1. trigonal Ba$_2$Rh (P$\bar{3}$m1), neutral C$_{i}$, 36-atom supercell: r2SCAN electronic density of states near the Fermi level (within about 0.4 eV) 0.582 states/eV per atom
2. chalcopyrite CdSiSb$_2$: TASK harmonic average of the effective mass of holes over crystal directions 0.129 m₀
3. tetragonal UIr$_2$Si$_2$ (I4/mmm), Sr$_{U}$, 1 out of 6: r2SCAN electronic density of states near the Fermi level (within about 0.4 eV) 0.393 states/eV per atom, electron spin polarization in an energy window around E$_F$ 0.82 %, net μ$_{spin}$ per cell 2.485 μB, maximum local spin moment 2.335 μB
4. monoclinic Ca$_2$ZnNAs(010) surface (P2$_1$/m), 3.8 Å thin film: PBEsol ionization potential 2.89 eV
5. Ba3ScNb2O9 (P-3m1), neutral Nb vacancy, 30-atom cell: r2SCAN electronic density of states near the Fermi level (within about 0.4 eV) 0.652 states/eV per atom
6. 1T'-TaTe2 (C2/m), Sb substituting for Te (site 3 of 3), 1 in 18: rev-vdW-DF2 electronic density of states near the Fermi level (within about 0.4 eV) 0.435 states/eV per atom
7. tetragonal YScN$_2$(110) surface (I4$_1$/amd), 16.6 Å thin film: r2SCAN γ$_{surf}$ 2.34 J/m^2
8. orthorhombic AsS (arsenic(II) sulfide) (P2$_1$2$_1$2$_1$): r²SCAN+rVV10 calculated largest energy gap near the Fermi level 1.893 eV, calculated gap between the highest occupied and lowest unoccupied levels 1.893 eV; vs measured: AsS (α-realgar, P21/c): band gap = 2.4 eV
9. ordered Cs₁.₅Rb₀.₅Li₂SiO₄ (P1): SevenNet-0+D3(BJ) (machine-learned potential) E$_f$ -2.31 eV per atom
10. cubic Laves phase TiCo$_2$, Mg$_{Ti}$, 1 out of 8: SOGGA11 electronic density of states near the Fermi level (within about 0.4 eV) 1.581 states/eV per atom
11. monoclinic LaCrOSe$_2$(010) surface (C2/m), 7.7 Å thin film: HSE06 ionization potential 3.97 eV
12. tetragonal Na$_4$OI$_2$(100) surface (I4/mmm), 11.6 Å thin film: HISS ionization potential 5.78 eV